r²SCAN+rVV10//rev-vdW-DF2 predicts that the reaction SiH3CH3* → SiH2CH3* + H* on Si-terminated PtSi(011) (axes b < a < c) (remark: not checked against measurements) has a reaction energy (each species adsorbed separately) of -1.66 eV.

PBEsol on r²SCAN geometries gives a single Na interstitial in H-free a-SiOC containing 9% C (E$_{F}$ at midgap) (remark: not checked against measurements; the glass is a bond-switching model) a most stable charge state of 1 e.

DFT (r2SCAN) gives a stack of amorphous SiO2 on amorphous InGaZnO4 (model 2) (at interface 1) (remark: one small model of the interface; the same calculation in HSE06 missed its lab check) a valence band offset (VBM of amorphous InGaZnO4 less that of amorphous SiO2) of 1.45 eV and a conduction band offset (CBM of amorphous SiO2 less that of amorphous InGaZnO4) of 3.40 eV.

RPBE//rev-vdW-DF2 predicts that the reaction Mo((CH3)3CN)2Cl2(g) + 2 AlH3(N(CH3)3)(g) → Mo(s) + 2 AlCl(g) + 3/2 CH3C(CH2)CH3(g) + 2 N(CH3)3(g) + 2 HCN(g) + 5 H2(g) (remark: this method missed its lab check, putting depositions too far uphill) has an electronic reaction energy of 5.34 eV, a reaction free energy with each gas at 1 bar (200 °C) of -1.92 eV, a reaction free energy with each gas at 1 bar (300 °C) of -3.24 eV and a reaction free energy with each gas at 1 bar (400 °C) of -4.57 eV.

scalar-relativistic r²SCAN gives the isolated neutral Kr–Au diatomic system (most stable electronic state found within the spin-unrestricted approach) an expectation value of S² (2.4 Å apart) of 0.75, an expectation value of S² (2.6 Å apart) of 0.75, an expectation value of S² (2.8 Å apart) of 0.75 and an expectation value of S² (3 Å apart) of 0.75.

ωB97M-V/SMD//B3LYP-D4 with 12 explicit outer waters predicts that the aqueous equilibrium [In(C6H6O7)(H2O)4]⁺ ⇌ [In(C6H5O7)(H2O)4] + H⁺ (ligand, in any protonation state: citrate) (remark: this method missed its lab check; the method's mean absolute error on like measurements is 1.6 log units) has a pKa at 25 °C of 0.5 and a standard Gibbs energy of reaction at 25 °C of 2.9 kJ/mol.

r²SCAN on r²SCAN+rVV10 geometries predicts that a Mo atom (in ClMoO2; bonded to 2 O and Cl, and to O of the surface) of the adsorbed product of the step O-H* + MoO2Cl2 → O-MoO2Cl* + HCl on OH-terminated Si(111) (one OH per surface Si atom) (surface coverage 0.87 nm⁻²) (remark: an idealized termination; the product may have lower forms) has a Bader charge of Mo (ground state) of 2.56 e.

ωB97M-V//r²SCAN+rVV10 gives the reaction Al* + F* + HBr(g) → AlBr* + HF(g) at the added Al atom (originally bonded to 5 F) on defective α-AlF$_{3}$(01$\bar{1}$2) surface with one AlF$_{3}$ added as an ad-unit (1.92 nm² supercell) (remark: not checked against measurements) a reaction energy of the ligand's uptake of 0.32 eV.

ωB97M-V/C-PCM//B3LYP-D4 gives the wet chemical oxidation of the Si-Si bond of Si(OH)$_{3}$-SiH$_{3}$ (Si cluster model) with aqueous Cl$_{2}$ (3 additional explicit water molecules, 1 M etchant, single-step oxidation) (remark: this method missed its lab check) a Gibbs energy barrier at 25 °C (largest rise from the reactants or any minimum reached first) of 85.1 kJ/mol and a log10 of the Eyring rate per bond in s⁻¹ (25 °C, 1 mol/L of etchant) of -2.1.

DFT (r2SCAN) predicts that Ge on Si's site at the single Shockley stacking fault (4,2) on (0001) in SiC (P63mc) (6H polytype, Zhdanov numbers counted towards the Si face, charge 0) (remark: not checked against measurements) has a segregation energy (on the site nearest the fault plane, negative if bound) of 0.020 eV and a segregation energy (on the lowest site near the fault, negative if bound) of 0.000 eV.

a collision-limit estimate on r²SCAN-D4//PBE0-D3(BJ) gives the gas-phase reaction Hf(OMe)4(PMe3) → Hf(OMe)4 + PMe3 (remark: not checked against measurements) a log10 of an upper bound on the high-pressure rate constant in s⁻¹ (200 °C) of 11.9 and a log10 of an upper bound on the high-pressure rate constant in s⁻¹ (300 °C) of 12.9.

LAK on r²SCAN geometries predicts that an O atom (bonded to 3 In at 2.04 to 2.09 Å) in amorphous In-Ga-Zn oxide (In:Ga:Zn = 5:1:3) (defect-free, quenched sample 3) (remark: such values missed their lab check; a learned potential made the glass) has a quadrupole coupling C_Q of ¹⁷O of 4.06 MHz.

transition-state theory on optB88-vdW//r²SCAN+rVV10 predicts that the reaction N-H* + Ru(PhEt)(Et-chd) → N-Ru(Et-chd)(PhEt·H)* (Ru(PhEt)(Et-chd) = (1-ethyl-1,4-cyclohexadiene)(ethylbenzene)ruthenium) at a full inhibitor layer of acetic acid (bound by AcOH + NH2* → C2H3O2* + NH3; 4.3 per nm²) on non-crystalline Si$_{3}$N$_{4}$ with 4.3 surface NH$_{2}$ and 4.3 surface NH per square nanometer (10 Pa gas pressure, 1.16 nm² cell) (remark: not checked against measurements; crowded by its periodic images; its edge-sharing tetrahedra may be unusually reactive; one patch of a glass that a learned potential made; the slab has a lower form; with estimated vibrations) has a log10 of the rate constant of the reaction from the adsorbed state in s⁻¹ (250 °C) of -18.1.

r²SCAN+rVV10 gives the reaction O-H* + HfCpCl3 → O-Hf(C5H5)Cl2* + HCl (HfCpCl3 = trichloro(cyclopentadienyl)hafnium) at a full inhibitor layer of acetic acid (bound by AcOH + OH* → C2H3O2* + H2O; 3.4 per nm²) on a-SiO$_{2}$ slab with 4.1 surface OH per nm² (surface cell area 1.45 nm²) (remark: an unconfirmed saddle; one patch of a glass that a learned potential made; the slab has a lower form) a reacting H-Cl distance at the transition state of 1.31 Å, a reacting Hf-O distance at the transition state of 2.17 Å, a reacting O-H distance at the transition state of 2.01 Å and a reacting Hf-Cl distance at the transition state of 2.80 Å.

HSE06 (relaxed in HSE06) predicts that O_i defect in amorphous In-Ga oxide, cation ratio In:Ga = 1:1 (at a site where it rests at charge 0 as a peroxide ion, with O bonded to Ga at 1.92 Å, Ga at 2.08 Å, In at 2.56 Å, and O bonded to Ga at 2.07 Å, In at 2.12 Å) (remark: a learned potential made the glass; not checked against measurements, and a related check on crystals missed; one site in one model) has a transition level below conduction band (0/-1) of 0.59 eV, a transition level below conduction band (-1/-2) of 0.89 eV, a transition level above valence band (0/-2) of 2.16 eV, a transition level above valence band (0/-1) of 2.31 eV and a transition level above valence band (-1/-2) of 2.01 eV.

hybrid DFT (HSE06) predicts that CaPtGe (Pnma) (r2SCAN structure, axes b < a < c) has a product ρλ of resistivity and mean free path (constant mean free path, along a) of 25.3 ×10⁻¹⁶ Ω m², a product ρλ of resistivity and mean free path (constant mean free path, along b) of 13.9 ×10⁻¹⁶ Ω m², a product ρλ of resistivity and mean free path (constant mean free path, along c) of 17.0 ×10⁻¹⁶ Ω m² and a product ρλ of resistivity and mean free path (constant mean free path, from the conductivity's mean over directions) of 17.6 ×10⁻¹⁶ Ω m².

r²SCAN+rVV10 gives the reaction Si-O + HF → Si-F + H-O of one molecule with one Si-O bond in fluorosilicate glass (SiOF) with 7% F (modelled as Si36F8O68) (at one 1.63 Å bond picked for a low product, with the attacked Si bonded to 4 O, and the leaving O to 2 Si at an angle of 123° to the bond, at the transition state) (remark: the glass is a bond-switching model) an imaginary wavenumber with the rest of the glass held still of 516 cm-1, a distance from the attacked Si to the leaving O of 1.80 Å, a distance from the attacked Si to the molecule's F of 1.93 Å, a distance from the molecule's F to the transferred H of 1.16 Å and a distance from the leaving O to the transferred H of 1.20 Å.

transition-state theory with Eckart tunneling on PBE0-D3(BJ)//ωB97X-D3(BJ) predicts that the gas-phase reaction C6H5NH2 + Si(OCH3)(OSiH3)3 → Si(OH)(OSiH3)3 + C6H5NHCH3 (second reactant: a molecular model of a methoxy group; surface modeled: silica) (remark: not checked against measurements) has a log10 of the rate constant in cm³ molecule⁻¹ s⁻¹ (100 °C, high-pressure limit) of -54.0, a log10 of the rate constant in cm³ molecule⁻¹ s⁻¹ (200 °C, high-pressure limit) of -46.1, a log10 of the rate constant in cm³ molecule⁻¹ s⁻¹ (300 °C, high-pressure limit) of -40.9 and a log10 of the rate constant in cm³ molecule⁻¹ s⁻¹ (400 °C, high-pressure limit) of -37.3.

LAK on r²SCAN geometries gives a Ga atom (neighbours O at 1.85, 1.88, 1.90 and 2.28 Å; nearest metal Ga at 2.91 Å; 4.4 Å from the defect) with the most spin in its sphere at an O vacancy holding one H (charge 0; as H on metal; the missing O was bonded to 3 Ga; nearest metals Ga at 1.8 Å, Ga at 1.9 Å, Ga at 2.3 Å, Ga at 2.9 Å and Ga at 3.3 Å) in amorphous gallium zinc oxide with an atomic Ga:Zn ratio of 5:1 (remark: not checked against measurements; a learned potential made the glass; the isotropic part lacks core polarization; this form is never the stable one in HSE06) an isotropic ⁶⁹Ga hyperfine coupling of 1669 MHz, a principal ⁶⁹Ga hyperfine value (smallest in size) of 1601 MHz, a principal ⁶⁹Ga hyperfine value (middle in size) of 1602 MHz and a principal ⁶⁹Ga hyperfine value (largest in size) of 1802 MHz.

LDA on r²SCAN+rVV10 geometries predicts that a t-Hf$_{0.5}$Zr$_{0.5}$O$_{2}$ (101) slab in vacuum (P42/nmc, 8 cation layers) (Miller indices referred to a 3.6 × 3.6 × 5.2 Å cell, alternating Hf and Zr planes, clean surface) (remark: not checked against measurements) has a surface energy (mean of both faces) of 1.4 J/m², an energy relative to the bulk monoclinic (P21/c) phase of 337.9 meV per cation, an energy of the crystal that it was cut from relative to the bulk monoclinic (P21/c) phase of 84.7 meV per cation and a magnitude of the difference between its faces' vacuum levels of 0.01 eV.

transition-state theory on optB88-vdW//r²SCAN+rVV10 (no better than guessing on published processes) gives the initial uptake of tricarbonyl(2,3-dimethylbutadiene)ruthenium with no inhibitor on bare Ru(0001) versus β-Si3N4(0001) with 6.0 OH and 6.0 NH per nm² (precursor at 10 Pa) (remark: r2SCAN+rVV10 missed its lab check on sticking probabilities; first steps on ideal surfaces, not a film's selectivity; the limits are for a further step that takes 1 s or no time; the slab has a lower form; this approach missed its lab check on selectivity; uptake on Ru(0001) may be too high) a lower limit of log10 of the uptake rate on Ru(0001) over that on hydroxylated Si3N4 (150 °C) of 11.6, a lower limit of log10 of the uptake rate on Ru(0001) over that on hydroxylated Si3N4 (250 °C) of 10.5, a lower limit of log10 of the uptake rate on Ru(0001) over that on hydroxylated Si3N4 (350 °C) of 9.7, a upper limit of log10 of the uptake rate on Ru(0001) over that on hydroxylated Si3N4 (150 °C) of 13.3, a upper limit of log10 of the uptake rate on Ru(0001) over that on hydroxylated Si3N4 (250 °C) of 12.4 and a upper limit of log10 of the uptake rate on Ru(0001) over that on hydroxylated Si3N4 (350 °C) of 11.2.

ωB97M-V/SMD//B3LYP-D4 with no outer waters predicts that [Ni(C$_{6}$H$_{6}$O$_{7}$)(H$_{2}$O)$_{3}$] (solvent: water) (octahedral, triplet, ligand bound by 1 alcohol OH and 2 carboxyl O, protonated at carboxyl O and coordinated alcohol O; ligand, in any protonation state: citrate) has a HOMO energy of -9.720 eV, a LUMO energy (may be a diffuse state) of 0.588 eV, a continuum solvation energy of -268.0 kJ/mol and a dipole moment of 19.50 D.

r²SCAN-D4//ωB97X-D3(BJ) predicts that the ligand-exchange pathway from Ga(CH$_{3}$)$_{3}$ + TiCl$_{4}$ to Ga(CH$_{3}$)$_{2}$Cl + Ti(CH$_{3}$)Cl$_{3}$ in the gas phase (remark: not checked against measurements; a lower saddle may exist) has a transition-state enthalpy at 298 K (relative to the separated reactants, singlet path, step 1 of 2) of 0.3 kJ/mol.

DFT (r2SCAN) gives Na migration by the vacancy mechanism in NiAl (Pm-3m) (on Al's site, paired with a vacancy of Al) (remark: not checked against measurements; an upper bound; activation energies built on it missed their lab check) a migration barrier (in all three dimensions) of 2.23 eV and a top of the highest hop in which the guest moves (above the lowest guest-vacancy pair) of 1.09 eV.